At the MACE-MPA-0 (machine-learned potential) level, NiCu4S5 in I-4 shows a C44 of 32.58 GPa, a ν_VRH of 0.371, an aggregate compressional wave velocity VP of 4.814 km/s, a transverse acoustic velocity vT in polycrystalline form of 2.183 km/s and an elastic Debye temperature θD of 281.3 K.

According to PBEsol, Zr₃Hf₃GeSi₂ in P-62m, No. 189 (+1.5% isotropic strain within the (11-20) plane) has a density of states within about 0.2 eV of the Fermi energy of 0.632 states/eV per atom, an E_strained − E_unstrained of 6.547 meV/atom and a half-trace of the in-plane stress tensor (compression negative) of 3.421 GPa.